r2SCAN+U gives orthorhombic CoMgO3 (space group #70) an E_f of -1.75 eV/atom.

r2SCAN predicts that orthorhombic Rh3TaGe (space group #62) has a magnetization M of 0.00 Bohr magnetons per atom.

r2SCAN gives CoIr (space group P63/mmc) a largest atom-resolved magnetic moment of 2.17 μB, a magnetic polarization J of 1.20 T, an abs((N_↑ − N_↓)/(N_↑ + N_↓)) at E_F of 53 % and an E(lowest non-FM order) − E(FM) of 69 meV per magnetic atom.

r2SCAN+rVV10 gives monoclinic NbGdSiN4 (space group #15) an E_f of -1.40 eV/atom.

r2SCAN+U+rVV10 gives CoRh2F12 (space group R-3) (remark: the magnetic order is undecided) a largest atom-resolved magnetic moment of 2.71 μB, a magnetic polarization J of 0.00 T and an E(lowest non-FM order) − E(FM) of -1 meV per magnetic atom.

r2SCAN gives rhombohedral SnP2O7 (space group #148) a V_avg (vs. Li, lower cutoff 1.5 V) of 2.64 V, a specific capacity for lithium down to 1.5 V of 481 mAh/g, a volume expansion on discharge to 1.5 V vs. Li metal of 26 % and a theoretical Sn redox share of the capacity, assuming full reduction of 76 %.

r2SCAN+rVV10 gives monoclinic AlRu3Sb4 (space group #10) an average volume per atom of 19.4 A^3/atom.

r2SCAN+U predicts that hexagonal OsCr2RbO6 (space group #182) (remark: the magnetic order is undecided) has a largest atom-resolved magnetic moment of 2.43 μB, a magnetic polarization J of 0.00 T and an E(lowest non-FM order) − E(FM) of -48 meV per magnetic atom.